With TM, we obtain for a Ga-for-Nb substitution (GaNb) in wolframite-type ScNbO4 (substituted fraction x = 1/4) a total spin magnetic moment of the cell of 2 μ_B and a maximum local spin moment of 0.613 μ_B.